DFT results

formula & symmetry & system & functional & calculated Eg [eV] & experiment \\
\hline
CaAl2Ge2O8 & P-3 & - & HSE06 & 5.7 & - \\
Ca3Ni4Mn(SO4)8 & C2/m & - & r2SCAN+U & 4.0 & - \\
GeSi2S6 & C2/c & - & HSE06 & 2.8 & - \\
LaGa2 & P6/mmm & no spin & r2SCAN & 0.0 & LaGa2 (P6/mmm): band gap = 0 eV (a metal, no gap) \\